interstitial H atom close to the interface of amorphous SiO2 with single-layer MoS2, interface 1, 0.4 Å deep in monolayer MoS2, binds 1 O when in charge state +1 and 1 S when in charge state -1
functional: r2SCAN+rVV10
remark: one site in one model; a metastable level in HSE06; includes a wider rearrangement of the stack; its depth differs with its charge; the same calculation in HSE06 missed its lab check
trap energy above the valence band of 1L MoS2, +1/0 transition: 1.55 eV

O vacancy near the interface of amorphous Al2O3 on one-layer MoS2, distance to interface 1 = 3.7 Å, in a-Al2O3, Al coordination number 3
functional: TASK
remark: one site in one model; one charge is only metastable; not converged with the cell's size; the same calculation in HSE06 missed its lab check
trap energy above the valence band of 1L MoS2, +1/0 transition: 2.33 eV

near-interface Mo vacancy in the amorphous HfO2/monolayer MoS2 stack, 3.1 Å deep in single-layer MoS2 (interface 2), S-coordinated site, CN = 6
functional: HISS
remark: one site in one model; the carrier is trapped on other atoms nearby; not converged with the cell's size; the same calculation in HSE06 missed its lab check
trap energy above the valence band of 1L MoS2, +1/-1 transition: 1.14 eV
trap energy above the valence band of 1L MoS2, -1/-2 transition: 1.54 eV